Calculated properties

amorphous SiO2 surface with OH at an areal density of 4.1 nm⁻², C atom (in C3H9HfNO; bonded to 3 H and C) of the adsorbed product of the step (O)2Hf(NEtMe)2* + H2O → (O)2Hf(NEtMe)(OH)* + HNEtMe (earlier: Hf(NEtMe)4 binds at O-H and loses NEtMe as HNEtMe, then the grafted group loses NEtMe as HNEtMe to another O-H), adsorbed at a surface density of 0.69 × 10¹⁴ per cm²; HSE06 ΔSCF on r2SCAN+rVV10 geometries (remark: its lab check passed, but had no case like this; one small patch, and a learned potential made the glass; the surface is metastable, as it has a lower form; the product may have lower forms); E_B(C 1s) (adsorbate-free surface E_vac = 0, calibrated to one experimental line): 289.99 eV
OH-terminated m-ZrO2(-111) (4.5 bridging OH nm⁻²), C atom (in C9H24HfN3; bonded to 3 H and C; one of 3 alike) of the adsorbed product of the step O-H* + Hf(NEtMe)4 → O-Hf(NEtMe)3* + HNEtMe, adsorbed at a surface density of 0.75 × 10¹⁴ per cm²; r2SCAN ΔSCF on r2SCAN+rVV10 geometries (remark: its lab check passed, but had no case like this; the product may have lower forms); E_B(C 1s) (adsorbate-free surface E_vac = 0, calibrated to one experimental line): 289.53 eV
pristine α-Al2O3(0001), C atom (bonded to 2 F and C, and to Al of the surface) of intact adsorbed hexafluorobutadiene, adsorbed at a surface density of 0.73 × 10¹⁴ per cm²; PBEsol ΔSCF on r2SCAN+rVV10 geometries (remark: its lab check passed, but had no case like this); E_B(C 1s) (adsorbate-free surface E_vac = 0, calibrated to one experimental line): 293.03 eV
HfO2(-111) (monoclinic, hydroxylated, 2.3 terminal OH nm⁻² + 2.3 bridging OH nm⁻²), C atom (in C3H9HfNO; bonded to 3 H and N) of the adsorbed product of the step (O)2Hf(NEtMe)2* + H2O → (O)2Hf(NEtMe)(OH)* + HNEtMe (earlier: Hf(NEtMe)4 binds at O-H and loses NEtMe as HNEtMe, then the grafted group loses NEtMe as HNEtMe to another O-H), adsorbed at a surface density of 0.76 × 10¹⁴ per cm²; PBEsol ΔSCF on r2SCAN+rVV10 geometries (remark: its lab check passed, but had no case like this; the product may have lower forms); E_B(C 1s) (adsorbate-free surface E_vac = 0, calibrated to one experimental line): 290.57 eV
clean Ru(0001), C atom (in C14H17Ru; bonded to 2 H and C, and to 2 Ru of the surface) of the adsorbed product of the step Ru(EtCp)2 → C14H17Ru* + H* (Ru(EtCp)2 dissociates at a C-H bond of an ethyl's CH3), adsorbed at a surface density of 0.99 × 10¹⁴ per cm²; r2SCAN ΔSCF on r2SCAN+rVV10 geometries (remark: its lab check passed, but had no case like this; the product may have lower forms); binding energy E_b of the carbon 1s level with respect to the Fermi energy after calibration to one experimental line: 284.24 eV
gaseous tricarbonyl(nitrosyl)cobalt (Co(CO)3(NO)), C atom (bonded to O and Co; one of 3 alike), gas phase, single molecule; HSE06 ΔSCF on r2SCAN+rVV10 geometries; binding energy E_b of the carbon 1s level with respect to the vacuum level on a scale anchored to one measured peak: 294.28 eV; C 1s core-level shift with respect to C bound to 4 H atoms in gaseous CH4: 3.44 eV
bare NiSi(010), in the setting Pnma, whose b is the shortest axis, C atom (bonded to H and 2 C, and to Si of the surface; one of 2 alike) of intact adsorbed NiCp2, coverage 0.89 per nm²; RPBE ΔSCF on r2SCAN+rVV10 geometries (remark: its lab check passed, but had no case like this; the thin slab distorts; the surface is metastable, as it has a lower form; partly dissociated, with a bond stretched by over 18%); binding energy E_b of the carbon 1s level with respect to the Fermi energy after calibration to one experimental line: 283.98 eV
H-terminated Si(110) (one H per top-layer Si atom), C atom (in C5H9O2; bonded to 2 C and O) of reacted acetylacetone (enol) (turned into C5H9O2 (with H from the slab, on Si)), adsorbed at a surface density of 0.80 × 10¹⁴ per cm²; HSE06 ΔSCF on r2SCAN+rVV10 geometries (remark: other products may be lower); E_B(C 1s) (adsorbate-free surface E_vac = 0, calibrated to one experimental line): 291.06 eV
GaAs(110) with one OH on each surface Ga atom and one H on each surface As atom, C atom (in C3H9Si; bonded to 3 H and Si; one of 3 alike) of the adsorbed product of the step O-H* + SiMe3(NMe2) → O-SiMe3* + HNMe2, adsorbed at a surface density of 0.74 × 10¹⁴ per cm²; PBEsol ΔSCF on r2SCAN+rVV10 geometries (remark: its lab check passed, but had no case like this; the surface is metastable, as it has a lower form; the product may have lower forms); E_B(C 1s) (adsorbate-free surface E_vac = 0, calibrated to one experimental line): 288.61 eV
clean W(110), C atom (bonded to 3 H and C) of intact adsorbed MeCHO, adsorbed at a surface density of 0.88 × 10¹⁴ per cm²; r2SCAN ΔSCF on r2SCAN+rVV10 geometries (remark: its lab check passed, but had no case like this); binding energy E_b of the carbon 1s level with respect to the Fermi energy after calibration to one experimental line: 284.76 eV
(2×2)-O_fcc/Ir(111) at θ_O = 0.25, C atom (in C6H15O3Si; bonded to 3 H and C; 2.7 Å above the adsorbate-free surface's top heavy atom) of reacted Si(OEt)4 (split into C6H15O3Si (on Ir and O) and C2H5O (on Ir)), adsorbed at a surface density of 0.98 × 10¹⁴ per cm²; RPBE ΔSCF on r2SCAN+rVV10 geometries (remark: its lab check passed, but had no case like this; other products may be lower); binding energy E_b of the carbon 1s level with respect to the Fermi energy after calibration to one experimental line: 284.20 eV
clean Cu(111), C atom (bonded to H, 2 C and Mg; one of 4 alike) of intact adsorbed MgCp2, adsorbed at a surface density of 1.14 × 10¹⁴ per cm²; r2SCAN ΔSCF on r2SCAN+rVV10 geometries (remark: its lab check passed, but had no case like this; partly dissociated, with a bond stretched by over 18%; at best metastable, as a reacted form is lower); binding energy E_b of the carbon 1s level with respect to the Fermi energy after calibration to one experimental line: 284.07 eV
clean Mo(110), C atom (bonded to H and 2 C, and to 2 Mo of the surface) of intact adsorbed CoCp2, adsorbed at a surface density of 0.89 × 10¹⁴ per cm²; PBEsol ΔSCF on r2SCAN+rVV10 geometries (remark: its lab check passed, but had no case like this; partly dissociated, with a bond stretched by over 18%); binding energy E_b of the carbon 1s level with respect to the Fermi energy after calibration to one experimental line: 284.27 eV
bare Rh(111), C atom (bonded to 3 H and C) of intact adsorbed EtSH, coverage 1.01 per nm²; r2SCAN ΔSCF on r2SCAN+rVV10 geometries (remark: its lab check passed, but had no case like this; at best metastable, as a reacted form is lower; the hole is probably overscreened in this small cell); binding energy E_b of the carbon 1s level with respect to the Fermi energy after calibration to one experimental line: 285.12 eV
clean wurtzite ZnO(10-10), C atom (in C2H6N; bonded to 3 H and N; one of 2 alike) of the adsorbed product of the step SiMe3(NMe2) → SiMe3* + NMe2*, adsorbed at a surface density of 0.75 × 10¹⁴ per cm²; r2SCAN ΔSCF on r2SCAN+rVV10 geometries (remark: its lab check passed, but had no case like this; the product may have lower forms); E_B(C 1s) (adsorbate-free surface E_vac = 0, calibrated to one experimental line): 290.04 eV
clean AlN(10-10) surface, C atom (bonded to 2 H, C and S) of intact adsorbed EtSH, adsorbed at a surface density of 1.08 × 10¹⁴ per cm²; HSE06 ΔSCF on r2SCAN+rVV10 geometries (remark: its lab check passed, but had no case like this; at best metastable, as a reacted form is lower); E_B(C 1s) (adsorbate-free surface E_vac = 0, calibrated to one experimental line): 291.09 eV